DFT results

gaseous TiFCl3, name: trichlorofluorotitanium / binary-encounter-Bethe (BEB) theory on Hartree-Fock orbitals with an ωB97M-V threshold (remark: not checked against measurements; Hartree-Fock's electronic state may differ from DFT's) / 100 eV total electron ionisation (EI) cross-section 11.9 Å² / 200 eV total electron ionisation (EI) cross-section 9.69 Å² / 500 eV total electron ionisation (EI) cross-section 5.81 Å² / 1000 eV total electron ionisation (EI) cross-section 3.56 Å²
non-crystalline In-Zn oxide of metal composition In:Zn = 2:1, Zn atom (bonded to 5 O; 3.28 Å from the defect) at an O vacancy (charge 0; the missing O was bonded to 2 In and 2 Zn; nearest metals In at 1.7 Å, Zn at 2.2 Å, In at 2.4 Å, Zn at 2.6 Å and Zn at 3.3 Å) / r2SCAN (remark: not checked against measurements; a learned potential made the glass; with the core hole its sign may differ) / initial-state ΔBE(Zn 1s) vs. the Zn mean in the defect-free film -0.34 eV / initial-state zinc 1s core-electron binding energy minus that of the same atom without the defect 0.13 eV